DFT results

According to DFT (r2SCAN), a Ru-on-Cr substitution in TaCr₂ (Fd3̄m) (1 in 16) has a substitution energy of -0.31 eV.
According to DFT (PBEsol), NbRuNiAl (I4̄m2) has an elastic constant C13 of 198.5 GPa, an elastic constant C33 of 274.1 GPa, an elastic constant C44 of 92.93 GPa, a Poisson's ratio (Hill average) of 0.361, a longitudinal speed of sound in a polycrystal of 6.030 km/s and a transverse speed of sound in a polycrystal of 2.812 km/s.
According to HISS, La₄PdPSeS (P2/m) has a transverse speed of sound in a polycrystal of 2.432 km/s and an elastic Debye temperature of 267.8 K.
According to rev-vdW-DF2, ordered HfS₀.₂Se₁.₈ (Cm) has an energy of formation of -1.39 eV per atom.
At the LAK level, a neutral Sb monovacancy in InB₄PSb₄ (I4̄) (30-atom cell, from the pure elements) (remark: doubtful: it includes the strain energy of another functional's geometry) shows a defect formation energy of 1.01 eV.
At the optB88-vdW level, the (110) surface of Hf4CN (I41md) (8.0 Å film) shows a work function of 3.40 eV.
According to MACE-MPA-0 (machine-learned potential), HfCrAl₄ (Pmma) has a volume of 16.4 Å³ per atom.
According to hybrid DFT (HSE06), Cr₂Fe (Fmmm) has a net moment of 0.70 μB per atom.
According to MS2, a (100) film of GeTe (about 12 Å thick, with Cd for the outermost Ge) has a work function of 4.63 eV.
According to DFT (PBEsol), Cu2CdSiSSe3 (Cm) has a computed smallest direct gap of 0.513 eV.
At the r²SCAN+D3(BJ) level, a vanadium-on-W substitution (site 2 of 2) in ordered W₀.₅Mo₀.₅S₁.₅Se₀.₅ (P6̄m2) (1 in 6) shows a computed gap between filled and empty levels of 0.000 eV.
According to DFT (PBEsol), the Au₂Al(100) surface (Pnma) (13.6 Å film) has a surface energy of 1.33 J/m².
According to DFT (r2SCAN), Ru₄RhPt₃ (P4mm) has a computed band gap of 0.00 eV.
According to MS-PBEl, a neutral Fe monovacancy in MgFeIr₂ (Fm3̄m) (32-atom cell) has a density of states within about 0.4 eV of the Fermi level of 0.691 states/eV per atom, a spin polarisation near the Fermi level of 39.36 %, a net spin moment of the cell of 27.48 μB and a largest spin moment on one atom of 3.231 μB.
According to MACE-MPA-0 (machine-learned potential), a Mn-on-vanadium substitution (site 2 of 2) in ordered Ta₁.₅Nb₀.₅VC₃ (P3m1) (1 in 8) has a substitution energy of 1.85 eV.
According to DFT (PBEsol), In3Se (R-3m) has a density of states within about 0.2 eV of the Fermi level of 0.381 states/eV per atom and a mean Fermi velocity of 9.279 10⁵ m/s.